Computed values

Cd2AgCCl (P4/mmm) was studied in r2SCAN, where its V/N equals 18.4 Å³/atom.